Calculated properties

Calculations on lithium tantalum niobium oxide (Li₂TaNbO₆) in R3 (under biaxial strain of +3% in the (0001) plane, other dimensions fixed) with DFT-PBE yield an E(ε) − E(0) of 12.88 meV atom⁻¹ and an average in-plane normal stress (+ tensile, − compressive) of 6.116 GPa. Calculations on an atomically thin sheet of Ga₂TeSe (in-plane strain: +1%, biaxial) with DFT-PBEsol yield an E(ε) − E(0) of 1.418 meV atom⁻¹ and a mean in-plane stress (σ_xx + σ_yy)/2 (negative in compression) of 0.786 N/m. With PET-OMat-S (machine-learned potential), we obtain for Sr₂AlSbO₆ in Fm3̄m (ε_[110] = +0.75%, uniaxial) an E(ε) − E(0) of 0.536 meV atom⁻¹ and a uniaxial stress (tension positive) of 1.896 GPa. Calculations on Al₄P₂AsSb in Pmm2 (ε_[010] = +2%, uniaxial) with GFN1-xTB (tight binding) yield an E(ε) − E(0) of 2.345 meV atom⁻¹ and a uniaxial stress (tension positive) of 1.658 GPa. Calculations on Ti₃GeO₈ in P3m1 (under biaxial strain of +2% in the (112̄0) plane, other dimensions fixed) with optB88-vdW yield an E(ε) − E(0) of 11.42 meV atom⁻¹ and an average in-plane normal stress (+ tensile, − compressive) of 3.732 GPa. Calculations on CsKTeCl₆ in F4̄3m (ε_[110] = +2%, uniaxial) with DFT-PBE yield an E(ε) − E(0) of 0.066 meV atom⁻¹ and a uniaxial stress (tension positive) of 0.225 GPa. Calculations on Cs₂SiF₆ in Fm3̄m (ε_[111] = -1%, uniaxial) with PET-MAD-S 1.6 (machine-learned potential) yield an E(ε) − E(0) of 0.110 meV atom⁻¹ and a uniaxial stress (tension positive) of -0.195 GPa. With DFT-PBEsol, we obtain for gallium aluminum arsenide (Ga₂AlAs₃) in Imm2 (+1.6% (001) biaxial strain) an E(ε) − E(0) of 3.849 meV atom⁻¹ and an average in-plane normal stress (+ tensile, − compressive) of 1.680 GPa. With vdW-DF-cx, we obtain for Ru₃Rh₂Al₅ intermetallic in P4/mmm (-2% (100) biaxial strain) (remark: doubtful: it includes the strain energy of another functional's geometry) an E(ε) − E(0) of 15.34 meV atom⁻¹. Calculations on copper indium gallium oxide (Cu₂InGaO₄) in P3̄m1 (under biaxial strain of +2.4% in the (101̄0) plane, other dimensions fixed) with PET-OMat-S (machine-learned potential) yield an E(ε) − E(0) of 15.39 meV atom⁻¹ and an average in-plane normal stress (+ tensile, − compressive) of 7.553 GPa. Calculations on Ga2PAs in P3m1 (-0.8% uniaxial strain along [0001]) with GFN1-xTB (tight binding) yield an E(ε) − E(0) of 0.567 meV atom⁻¹ and a uniaxial stress (tension positive) of -0.985 GPa. Calculations on VRh3 in Pm-3m (+2.4% uniaxial strain along [001]) with MACE-MPA-0 (machine-learned potential) yield an E(ε) − E(0) of 7.423 meV atom⁻¹ and a uniaxial stress (tension positive) of 7.169 GPa. Calculations on Li₄PbSe₂I₂ in P4/mmm (uniaxial [100] strain of +3.6%, laterally clamped) with DFT-PBE yield an E(ε) − E(0) of 4.307 meV atom⁻¹ and a uniaxial stress (tension positive) of 1.412 GPa. With DFT-PBEsol, we obtain for sodium bismuth titanium oxide (NaBiTi₂O₆) in R3 (ε_[0001] = +1.6%, uniaxial) an E(ε) − E(0) of 1.436 meV atom⁻¹ and a uniaxial stress (tension positive) of 2.419 GPa. Calculations on tungsten molybdenum silicide (WMoSi₄) in P2 (-1.6% (010) biaxial strain) with SevenNet-0 (machine-learned potential) yield an E(ε) − E(0) of 5.027 meV atom⁻¹ and an average in-plane normal stress (+ tensile, − compressive) of -3.755 GPa. Calculations on α-Si₃N₄ (ε_[11̄00] = +0.5%, uniaxial) with MACE-MPA-0+D3(BJ) (machine-learned potential) yield an E(ε) − E(0) of 0.274 meV atom⁻¹ and a uniaxial stress (tension positive) of 1.698 GPa. With DFT-PBEsol, we obtain for indium gallium nitride (In₃Ga₂N₅) in Cm (ε_[010] = +1.5%, uniaxial) an E(ε) − E(0) of 1.713 meV atom⁻¹ and a uniaxial stress (tension positive) of 2.707 GPa. Calculations on hexagonal Mo₅Si₃ (uniaxial [0001] strain of -3%, laterally clamped) with MACE-MPA-0 (machine-learned potential) yield an E(ε) − E(0) of 19.26 meV atom⁻¹ and a uniaxial stress (tension positive) of -15.44 GPa. With DFT-PBEsol, we obtain for t-HfO₂ (ε_[001] = -1.5%, uniaxial) an E(ε) − E(0) of 2.786 meV atom⁻¹ and a uniaxial stress (tension positive) of -5.264 GPa. With PET-OMat-S (machine-learned potential), we obtain for yttrium scandium nitride (YSc₂N₃) in I4/mmm (+0.8% (001) biaxial strain) an E(ε) − E(0) of 1.849 meV atom⁻¹ and an average in-plane normal stress (+ tensile, − compressive) of 2.873 GPa. With DFT-PBEsol, we obtain for Au₇Cu intermetallic in C2/m (under biaxial strain of +3% in the (100) plane, other dimensions fixed) (remark: doubtful) an E(ε) − E(0) of 29.84 meV atom⁻¹. Calculations on GeSi₂O₆ in C2 (-1% (001) biaxial strain) with DFT-PBEsol yield an E(ε) − E(0) of 0.925 meV atom⁻¹ and an average in-plane normal stress (+ tensile, − compressive) of -0.770 GPa. Calculations on In₅Sb₃As₂ in I4̄m2 (-2.25% (001) biaxial strain) with PET-OMat-S (machine-learned potential) yield an E(ε) − E(0) of 6.224 meV atom⁻¹ and an average in-plane normal stress (+ tensile, − compressive) of -1.302 GPa. Calculations on WMoSe₃Te in P3m1 (ε_[11̄00] = -1.5%, uniaxial) with SevenNet-l3i5+D3(BJ) (machine-learned potential) yield an E(ε) − E(0) of 1.369 meV atom⁻¹ and a uniaxial stress (tension positive) of -1.379 GPa.